First-principles data

Task: estimate the PBE result for TiTaSi2 (space group No. 71) (+2% (010) biaxial strain).
Answer: largest Si–ligand distance in the first coordination shell 2.964 Å and strain perpendicular to the (010) plane -1.921 %

Q: What does PBEsol give for Ta2CS (space group No. 38) (+0.8% (001) biaxial strain)?
A: The largest C–ligand distance in the first coordination shell is 2.299 Å and the strain perpendicular to the (001) plane is -0.895 %.